Computed values

| compound | system | functional | remark | result |
|---|---|---|---|---|
| bare Cu(111) surface | reaction Ru(dmpd)2 → Ru(dmpd)* + dmpd* (Ru(dmpd)2 = bis(2,4-dimethylpentadienyl)ruthenium) at a full inhibitor layer of butanethiol (bound by BuSH → C4H9S* + ½ H2; 6.1 per nm²), less one molecule per cell,, in-plane cell area 1.48 nm², pressure of the gas 10 Pa | transition-state theory on optB88-vdW//r²SCAN+rVV10 | not checked against measurements; a surface atom is drawn up, over an unknown barrier; from a constrained structure, not a true saddle; its electronic state is in doubt; the final products' energy is unknown; with estimated vibrations | log10(r_net / s⁻¹) per site at 150 °C, competing reactions neglected -48.2; log10(r_net / s⁻¹) per site at 250 °C, competing reactions neglected -39.2; log10(r_net / s⁻¹) per site at 350 °C, competing reactions neglected -33.0 |
| amorphous Ta2O5 with 4.7 OH per nm², carrying the product of O-H* + MoO2(acac)2 → O-MoO2(acac)* + Hacac | reaction MoO2(acac)* + H2 → MoHO(OH)(acac)*, 1.27 nm² cell, gas at 10 Pa | transition-state theory on HSE06-D3(BJ)//r²SCAN+rVV10 | not checked against measurements; one patch of a glass that a learned potential made; the precursor's own reaction is doubtful; the reference surface relaxed to a lower form; the slab has a lower form; with estimated vibrations | log10 of the rate constant from the adsorbed state in s⁻¹ at 250 °C -5.4 |
| amorphous Al₂O₃ with 7.2 OH per 100 Å² of surface | reaction O-H* + MoO2Cl2 → O-MoO2Cl* + HCl at a full inhibitor layer of butylsilane (bound by SiH3(nBu) + H* → SiC4H11* + H2; 2.7 per nm²), less one molecule per cell,, in-plane cell area 1.11 nm², pressure of the gas 10 Pa | transition-state theory on optB88-vdW//r²SCAN+rVV10 | not checked against measurements; one patch of a glass that a learned potential made; the separated products may be too high; the slab has a lower form; with estimated vibrations | Arrhenius activation energy for desorption of the gaseous product at 400 °C 0.41 eV; log10 of the rate coefficient for desorption of the gaseous product in s⁻¹ at 400 °C 12.9 |
| amorphous SiO₂ with 4.1 OH per 100 Å² of surface | reaction Mo(CO)6 → Mo(CO)5* + CO at a full inhibitor layer of octylphosphonic acid (bound by OctPO3H2 + OH* → PC8H18O3* + H2O; 4.1 per nm²), less one molecule per cell,, slab cell with a surface area of 1.45 nm² | optB88-vdW//r²SCAN+rVV10 | not checked against measurements; an unconfirmed saddle; one patch of a glass that a learned potential made; the reference layer relaxed to a lower form; the slab has a lower form | apparent activation energy relative to the separated reactants 1.26 eV; E_TS − E_IS, with the adsorbed state as initial state (IS) 1.97 eV; ΔE_TS, inhibited minus uninhibited surface, each at its best site 1.12 eV |